First-principles data

Within DFT (r2SCAN), the La-Ru-Cu-Au compound La4RuCu2Au (space group Pmm2, No. 25) is found to have a transverse speed of sound in a polycrystal of 1.449 km/s and an elastic Debye temperature of 165.2 K.

Within HSE12s, Hg2ZnTe3 (mercury zinc telluride) (space group P3m1, No. 156) is found to have a theoretical band gap of 0.53 eV.

the Ca-Cd compound Ca3Cd4 (space group Immm, No. 71) was studied in hybrid DFT (HSE06), where its theoretical band gap equals 0.00 eV.

The V_Ba^× defect (20-fold site) in Ba-Au-In compound Ba3Au2In7 (space group C2/m, No. 12) (36-atom host supercell, chemical potentials taken from the elemental phases) was studied in PET-MAD-S 1.6 (machine-learned potential), where its formation energy equals 3.42 eV.

Within DFT (LDA), the P_O defect (2-fold site) in clinopyroxene NaInGe2O6 (1/24 substitution) (remark: doubtful: it includes the strain energy of another functional's geometry) is found to have a substitution energy of 5.49 eV.

Within DFT-PBEsol, the (110) face of Sr-Ir compound Sr2Ir (space group Fm-3m, No. 225) (10.1 Å slab) is found to have a work function of 2.92 eV.

The Sb_Ge defect in BaZrGeO5 (space group C2/c, No. 15) (1/4 substitution) was studied in DFT-PBEsol, where its theoretical widest gap near the Fermi level equals 1.804 eV and its theoretical gap between filled and empty levels equals 0.084 eV.

The (010) face of Ta-Rh compound TaRh2 (space group Cmmm, No. 65) (6.0 Å slab) was studied in hybrid DFT (HSE06), where its theoretical band gap equals 0.00 eV.